First-principles data

* K2NiP in P-6m2: r2SCAN total magnetic moment per atom 0.00 μB/atom
* Cu2Ni3S4 in P-1: r2SCAN+rVV10 enthalpy of formation -0.39 eV/atom
* As2SeSn4 in Cmcm: PET-MAD, harmonic, on a structure that the potential relaxed and DFT didn't frequency of the softest zone-centre optic mode with a machine-learning interatomic potential (negative when imaginary) -29 cm⁻¹, ω_max(Γ) (MLIP, no LO-TO splitting) 169 cm⁻¹, minimum phonon frequency over cell-doubling q-points with a machine-learned interatomic potential (negative values denote imaginary frequencies) -24 cm⁻¹, most negative phonon frequency (MLIP, 0 if no imaginary modes) -29 cm⁻¹, maximum phonon frequency (machine-learning potential) 169 cm⁻¹
* CoF4Se2Y2 in Cm: r2SCAN+rVV10 average volume per atom 15.7 A^3/atom
* YMg3AsP2 in R-3m: r2SCAN+rVV10 total magnetic moment per atom 0.00 μB/atom
* ScFe4Be8 in I4/mmm: r2SCAN K0 127 GPa
* C42LiS8TlV4 in P3: PBEsol density 2.74 g/cm^3, signed distance to the hull of all other phases (positive above) 34 meV per atom, total density of states (TDOS) at EF 0.11 per eV per atom
* GeO2 in C2/m: r2SCAN density 4.46 g/cm^3, signed distance to the hull of all other phases (positive above) 105 meV per atom, cohesive energy Ec 4.90 eV/atom; vs observed: GeO2 (amorphous, vitreous): density 3.637 g/cm³ (298 K); GeO2 (phase not stated): cohesive energy 340.9 kcal/mol (atomization energy per formula unit)
* SrGePN3 in C2/m: r2SCAN density 4.00 g/cm^3, signed distance to the hull of all other phases (positive above) 191 meV per atom, cohesive energy Ec 4.59 eV/atom, total density of states (TDOS) at EF 0.07 per eV per atom
* Nb2O5Sr in P21: r2SCAN+rVV10 density 5.53 g/cm^3, signed distance to the hull of all other phases (positive above) 18 meV per atom, cohesive energy Ec 6.77 eV/atom, total density of states (TDOS) at EF 0.09 per eV per atom
* NO7TiV in P21/m: r2SCAN+rVV10 calculated smallest direct gap 2.82 eV
* Co2IrSb in I-4m2: r2SCAN maximum on-site magnetic moment 1.70 Bohr magnetons, saturation magnetic polarisation Js 0.52 T, magnitude of the spin polarization at the Fermi level 31 %, ferromagnetic stabilization energy relative to the lowest competing magnetic order 34 meV per magnetic atom
* F7TaTi in Imma: r2SCAN+U+rVV10 enthalpy of formation -3.40 eV/atom
* Cu2V3 in I4/mmm: r2SCAN enthalpy of formation 0.00 eV/atom
* Al2NiO6Si in R3: HSE06 average volume per atom 8.5 A^3/atom
* PSr2 in I4/mmm: r2SCAN average volume per atom 31.1 A^3/atom